First-principles data

| Compound | Symmetry | System | Functional | Result |
|---|---|---|---|---|
| MoSn15Ge32Si16 | P-4 | - | r²SCAN | largest atomic magnetic moment 1.46 Bohr magnetons; saturation magnetisation μ_0M_s 0.00 T; energy of the lowest non-ferromagnetic order relative to the ferromagnetic state -4 meV per magnetic atom |
| Zr10Ru3N6 | I4/mmm | (001) surface | r²SCAN | surface energy per unit area 1.44 J/m2 |
| monoclinic Sc7ZrV7O32C | Cm | - | HSE06 | volume 11.6 Å^3/atom |
| monoclinic HgCu2SiTe3Se | Cm | - | HSE06 | theoretical smallest direct band-gap energy E_g,dir 0.81 eV |